Calculated properties

full-Heusler ZrFe2Si by r2SCAN => crystal density 7.51 g/cc, E_hull (compound itself excluded from the hull) 257 meV per atom, E_coh per atom 5.19 eV per atom
tetragonal CrFe3O6 (I-4m2, tetragonal) by r²SCAN+U => crystal density 4.78 g/cc, E_hull (compound itself excluded from the hull) 52 meV per atom
monoclinic TiCa2SiO6 (P21/c, monoclinic) by r2SCAN => crystal density 4.13 g/cc, E_hull (compound itself excluded from the hull) 69 meV per atom, E_coh per atom 6.35 eV per atom
tetragonal Al2SbP (I-42d, tetragonal) by r2SCAN => crystal density 3.49 g/cc, E_hull (compound itself excluded from the hull) 39 meV per atom, E_coh per atom 3.75 eV per atom
orthorhombic Zr3AlSi2Se3 (Pmm2, orthorhombic) by r2SCAN => crystal density 5.78 g/cc, E_coh per atom 5.33 eV per atom, density of states at the Fermi level 0.172 per eV per atom
tetragonal ZrTeF2 (P4/nmm, tetragonal) by r2SCAN => crystal density 5.82 g/cc, E_hull (compound itself excluded from the hull) 104 meV per atom, E_coh per atom 5.25 eV per atom
Zn19Hf20N40 (Cm) by r2SCAN => crystal density 9.26 g/cc, E_hull (compound itself excluded from the hull) 47 meV per atom, E_coh per atom 5.53 eV per atom, density of states at the Fermi level 0.22 per eV per atom
tetragonal AlZn7Cu16BiGe7S32 (P-42m, tetragonal) by B3LYP => crystal density 4.16 g/cc
ZnBeS2 (I-42d) by r²SCAN+rVV10 => crystal density 3.45 g/cc, E_hull (compound itself excluded from the hull) 11 meV per atom, E_coh per atom 4.03 eV per atom
BeGeTeO6 (P42nm) by r²SCAN+rVV10 => crystal density 6.06 g/cc, E_hull (compound itself excluded from the hull) 76 meV per atom, E_coh per atom 4.76 eV per atom
orthorhombic YSc7V7O32N (Fmm2, orthorhombic) by HSE06 => crystal density 3.83 g/cc, E_hull (compound itself excluded from the hull) 51 meV per atom
monoclinic Ni6WSb (P21/m, monoclinic) by r2SCAN => crystal density 11.32 g/cc, E_hull (compound itself excluded from the hull) 45 meV per atom, E_coh per atom 4.86 eV per atom, density of states at the Fermi level 0.65 per eV per atom